Al2NP (No. 166), carbon substitutional on nitrogen (CN), doped with 25% carbon | r2SCAN meta-GGA | electronic density of states near the Fermi level (within about 0.4 eV): 0.156 states/eV per atom
Cr2MoN6W3 (No. 146) | DFT (PBEsol) | electronic density of states near the Fermi level (within about 0.4 eV): 0.620 states/eV per atom
AsGa7Sb6 (No. 8), sulfur substitutional on antimony (SSb) (site 3 of 6), 1/18 substitution | r²SCAN+rVV10 (remark: doubtful) | electronic density of states near the Fermi level (within about 0.4 eV): 0.087 states/eV per atom
GaAlNP (Pmm2), Zn substituting for Ga, 1 in 8 | r²SCAN+D3(BJ)-ATM | electronic density of states near the Fermi level (within about 0.4 eV): 0.114 states/eV per atom
C15b Ni5Zr, niobium substitutional on zirconium (NbZr), 1/4 substitution | DFT (PBE) (remark: doubtful) | electronic density of states near the Fermi level (within about 0.4 eV): 1.099 states/eV per atom | spin polarization near the Fermi level: -2.05 % | net spin magnetic moment per cell: 0.232 μ_B
CuPSr (No. 194), neutral antisite copper on the phosphorus sublattice (CuP), simulation box of 24 atoms | DFT (PBE) (remark: doubtful) | electronic density of states near the Fermi level (within about 0.4 eV): 0.242 states/eV per atom
As3BiNi4P4 (No. 1) | DFT (PBEsol) | electronic density of states near the Fermi level (within about 0.4 eV): 0.313 states/eV per atom | formation energy referenced to the Pca21 phases of NiAsP and NiBiP: 37.33 meV/atom
Al3MoTi4 (No. 8), niobium substitutional on titanium (NbTi) (next to 6 Al and 8 Ti), (100) biaxial strain ε∥ = -3% (ordered-cell indexing), 6.25% Nb | DFT (PBEsol) | electronic density of states near the Fermi level (within about 0.4 eV): 0.907 states/eV per atom
C2SiTa (No. 186) | DFT (PBE) | electronic density of states near the Fermi level (within about 0.4 eV): 0.335 states/eV per atom
SnSi2Ge3 (P3m1) | vdW-DF2 | electronic density of states near the Fermi level (within about 0.4 eV): 0.069 states/eV per atom
3R-calcium disilicide (No. 166), neutral silicon vacancy (VSi), simulation box of 48 atoms | PBE+D3(BJ) (remark: doubtful: the average over energy may be far from the value at the Fermi level itself, and can even change the other way) | electronic density of states near the Fermi level (within about 0.4 eV): 0.276 states/eV per atom
NbSi4Y (No. 38), neutral niobium vacancy (VNb), simulation box of 30 atoms | DFT (PBEsol) | electronic density of states near the Fermi level (within about 0.4 eV): 0.321 states/eV per atom
Ga5GeSn2 (No. 156), arsenic substitutional on gallium (AsGa) (next to 7 Ga), doped with 5% arsenic | DFT (PBEsol) (remark: doubtful: differences from other cells or methods may come from unequal k-meshes, smearings or other settings) | electronic density of states near the Fermi level (within about 0.4 eV): 0.388 states/eV per atom
CoMnY (No. 74), neutral yttrium vacancy (VY), simulation box of 36 atoms | DFT (PBEsol) | electronic density of states near the Fermi level (within about 0.4 eV): 1.161 states/eV per atom | spin polarization near the Fermi level: -10.88 % | net spin magnetic moment per cell: 31.17 μ_B | maximum atom-resolved spin moment: 2.397 μ_B
TiMoS3Se (P3m1), neutral Mo-on-Se antisite (next to 3 Mo), 36-atom cell | DFT (PBE) | electronic density of states near the Fermi level (within about 0.4 eV): 0.465 states/eV per atom
GaH2LiNa (No. 107), silicon substitutional on gallium (SiGa), 1/5 substitution | DFT (PBE) | electronic density of states near the Fermi level (within about 0.4 eV): 0.113 states/eV per atom
S2Se2TaW (No. 187), neutral tantalum vacancy (VTa), simulation box of 24 atoms | r²SCAN+D3(BJ) | electronic density of states near the Fermi level (within about 0.4 eV): 0.361 states/eV per atom
molybdenum mononitride (No. 194) | DFT-LDA (remark: doubtful: the average over energy may be far from the value at the Fermi level itself, and can even change the other way) | electronic density of states near the Fermi level (within about 0.4 eV): 0.424 states/eV per atom
silicon carbide (No. 6) | GFN1-xTB (tight binding) | electronic density of states near the Fermi level (within about 0.4 eV): 0.103 states/eV per atom
Co3Ir (No. 221) | r2SCAN meta-GGA | electronic density of states near the Fermi level (within about 0.4 eV): 0.945 states/eV per atom | spin polarization near the Fermi level: -52.37 % | maximum atom-resolved spin moment: 1.980 μ_B
CNb3P2 (No. 155), selenium substitutional on phosphorus (SeP), 1/8 substitution | DFT (PBEsol) (remark: doubtful) | electronic density of states near the Fermi level (within about 0.4 eV): 0.528 states/eV per atom
CoO2Pt (No. 166), neutral antisite platinum on the cobalt sublattice (PtCo), simulation box of 28 atoms | DFT (PBEsol) (remark: doubtful) | electronic density of states near the Fermi level (within about 0.4 eV): 0.298 states/eV per atom
Si2TiV (No. 65), manganese substitutional on vanadium (Mn_{V}), 1/8 substitution | DFT (PBEsol) | electronic density of states near the Fermi level (within about 0.4 eV): 0.715 states/eV per atom | spin polarization near the Fermi level: 0.72 % | net spin magnetic moment per cell: 2.551 μ_B | maximum atom-resolved spin moment: 2.105 μ_B
Ti5Se4 (I4/m) | r²SCAN+rVV10 | electronic density of states near the Fermi level (within about 0.4 eV): 0.705 states/eV per atom
AlCuNi (No. 156), neutral antisite aluminum on the nickel sublattice (AlNi), simulation box of 27 atoms | DFT (PBEsol) | electronic density of states near the Fermi level (within about 0.4 eV): 0.535 states/eV per atom
half-Heusler InLiSn | LAK | electronic density of states near the Fermi level (within about 0.4 eV): 0.070 states/eV per atom
MoS4Ti (No. 187) | GFN1-xTB (tight binding) (remark: doubtful: it relaxed to a cell whose proportions differ from the given one's by over 8%) | electronic density of states near the Fermi level (within about 0.4 eV): 0.407 states/eV per atom
MoS2Se2Ti (No. 156) | PBE+D2 | electronic density of states near the Fermi level (within about 0.4 eV): 0.272 states/eV per atom
NbSe4W (No. 187), neutral antisite niobium on the tungsten sublattice (NbW), simulation box of 24 atoms | r2SCAN meta-GGA (remark: doubtful) | electronic density of states near the Fermi level (within about 0.4 eV): 0.504 states/eV per atom
Sn2S2SeTe (P3m1), under -2% of biaxial strain in the (0001) plane (on the ordered crystal's own axes) | PBE+D3(BJ) | electronic density of states near the Fermi level (within about 0.4 eV): 0.295 states/eV per atom
SnPb2CGe2 (P3m1) | PW91 | electronic density of states near the Fermi level (within about 0.4 eV): 0.234 states/eV per atom
Co2RhAl3 (P-3m1) | PW91 (remark: doubtful) | electronic density of states near the Fermi level (within about 0.4 eV): 0.408 states/eV per atom